Calculated properties

* tetragonal ordered NbW₀.₅Mo₀.₅ (P4mm): PBEsol N(E) within ~0.2 eV of E_F 0.578 states/eV per atom, ⟨v_F⟩ 7.513 10⁵ m/s, shear modulus (VRH average) 91.20 GPa, Young's modulus (Voigt–Reuss–Hill average) 242.6 GPa, elastic stiffness constant C11 406.9 GPa, elastic stiffness constant C12 163.2 GPa
* TiNiCuSi2 (I-4m2), on the lattice of ZrNiCuSi2: SG4 N(E) within ~0.2 eV of E_F 0.380 states/eV per atom
* tetragonal BaCuZnGa₂ (I4̄m2): LDA N(E) within ~0.2 eV of E_F 0.637 states/eV per atom
* tetragonal Y₄FeRuNi₂ (I4/mmm), -2.25% biaxial strain in the (110) plane: LDA N(E) within ~0.2 eV of E_F 0.521 states/eV per atom
* hexagonal LaPdGa (P6̄m2): optB88-vdW N(E) within ~0.2 eV of E_F 0.806 states/eV per atom, ⟨v_F⟩ 4.401 10⁵ m/s
* Sn2GaO (R3m): r2SCAN+D3(BJ)-ATM N(E) within ~0.2 eV of E_F 0.347 states/eV per atom, ⟨v_F⟩ 8.984 10⁵ m/s
* rhombohedral TiV₂C₂ (R3̄m): optB86b-vdW N(E) within ~0.2 eV of E_F 0.367 states/eV per atom
* orthorhombic WAl₂ (Cmcm), at 3 GPa: HSE06 N(E) within ~0.2 eV of E_F 0.164 states/eV per atom
* HfTaSi2 (P4/mmm), on the lattice of HfTaAl2: r2SCAN N(E) within ~0.2 eV of E_F 0.574 states/eV per atom, orientationally averaged unscreened plasma frequency 6.547 eV, basal-plane Drude plasma energy ħω_p 6.496 eV, c-axis Drude plasma frequency 6.647 eV, directionally averaged resistivity–mean free path product 8.981 10⁻¹⁶ Ω m², in-plane ρ_0 × λ (⊥ c) 9.338 10⁻¹⁶ Ω m²
* tetragonal Cs₂BaPtO₄ (I4̄m2): PBEsol N(E) within ~0.2 eV of E_F 1.266 states/eV per atom
* tetragonal Rh₃Cu₂In (P4/mmm), on the lattice of Rh3Zn2In: r2SCAN+D3(BJ) N(E) within ~0.2 eV of E_F 0.820 states/eV per atom, spin polarization near E_F -43.92 %, maximum site-projected spin moment 0.930 Bohr magnetons
* rhombohedral Ge₂MnSe₄ (R3̄m), at 2 GPa: r2SCAN+rVV10 N(E) within ~0.2 eV of E_F 0.380 states/eV per atom, spin polarization near E_F 48.59 %, maximum site-projected spin moment 3.921 Bohr magnetons
* monoclinic Mo₃RuCN₃ (Pm): optPBE-vdW N(E) within ~0.2 eV of E_F 0.399 states/eV per atom
* Sc3CoAl3Sn2 (P-62m): optB88-vdW N(E) within ~0.2 eV of E_F 0.390 states/eV per atom
* AlB2-type ScB2 (P6/mmm): HSE06 N(E) within ~0.2 eV of E_F 0.225 states/eV per atom, ⟨v_F⟩ 7.271 10⁵ m/s
* tetragonal Pd₂CuSn (I4/mmm): r2SCAN+SOC N(E) within ~0.2 eV of E_F 0.427 states/eV per atom, ⟨v_F⟩ 7.289 10⁵ m/s
* orthorhombic HfNiPtPd (Pmmm), on the lattice of HfRhPtPd: r2SCAN N(E) within ~0.2 eV of E_F 0.208 states/eV per atom, ⟨v_F⟩ 3.229 10⁵ m/s, maximum site-projected spin moment 0.000 Bohr magnetons, orientationally averaged unscreened plasma frequency 2.538 eV, directionally averaged resistivity–mean free path product 47.94 10⁻¹⁶ Ω m²
* D019 Fe₃Ga (P6₃/mmc), +1.6% biaxial strain in the (10-10) plane: WC N(E) within ~0.2 eV of E_F 0.768 states/eV per atom, spin polarization near E_F 2.72 %, maximum site-projected spin moment 2.205 Bohr magnetons [measured: unstrained Fe3Ga (Fm-3m): ordered moment 2.18 μB (for Fe, 298 K, site D)]
* hexagonal Mg₃Ca (P6₃/mmc): vdW-DF-cx N(E) within ~0.2 eV of E_F 0.623 states/eV per atom
* orthorhombic MgScInZn (Pmmm): HSE06 N(E) within ~0.2 eV of E_F 0.357 states/eV per atom, ⟨v_F⟩ 8.145 10⁵ m/s
* tetragonal AgIn₂ (P4/nmm): HSE06 N(E) within ~0.2 eV of E_F 0.336 states/eV per atom
* orthorhombic TaV₂W₂Mo (Amm2): r2SCAN N(E) within ~0.2 eV of E_F 0.832 states/eV per atom, orientationally averaged unscreened plasma frequency 6.538 eV, directionally averaged resistivity–mean free path product 6.900 10⁻¹⁶ Ω m²
* cubic CaYAuAg (F4̄3m): HSE06 N(E) within ~0.2 eV of E_F 0.663 states/eV per atom, ⟨v_F⟩ 6.405 10⁵ m/s, shear modulus (VRH average) 25.91 GPa, Young's modulus (Voigt–Reuss–Hill average) 68.12 GPa, elastic stiffness constant C11 91.40 GPa, elastic stiffness constant C12 46.14 GPa
* tetragonal Ir (I4/mmm): rev-vdW-DF2 N(E) within ~0.2 eV of E_F 1.211 states/eV per atom, ⟨v_F⟩ 6.428 10⁵ m/s